Computed values

## TlOsO3 (space group R-3, #148), (11-20) slab, film 10.7 angstroms in thickness
HSE06 results
remark: doubtful: it includes the strain energy of another functional's geometry
E_surf: 0.24 J/m2

## ordered Ta0.5Nb0.5Au (space group Cmm2, #35), (0 1 0) slab, film 4.2 angstroms in thickness
r2SCAN results
E_surf: 1.73 J/m2

## InZrSeS (space group R3m, #160), (11-20) slab, film 3.6 angstroms in thickness
LDA results
remark: doubtful: it includes the strain energy of another functional's geometry
E_surf: 0.70 J/m2

## orthorhombic GaAgS2, (0 1 0) slab, film 11.9 angstroms in thickness
r2SCAN+D3(BJ)-ATM results
E_surf: 0.53 J/m2